Computed values

amorphous In-Ga-Zn-O (In:Ga:Zn = 2:1:1), O atom (bonded to 2 In and 1 Zn; 3.96 Å from the defect) at interstitial H (charge +1; as a hydroxyl; nearest metals Zn at 2.4 Å, Ga at 2.5 Å, In at 2.7 Å, Zn at 2.8 Å and Ga at 3.1 Å)
functional: r2SCAN
remark: not checked against measurements; a learned potential made the glass; without the cell's charged background, about 0.2 eV higher per unit of positive charge; with the core hole its sign may differ
O 1s BE shift (initial state only) vs. mean O BE of the defect-free film: -0.36 eV
initial-state contribution to the O 1s binding energy shift, referenced to the same atom with no defect present: -0.03 eV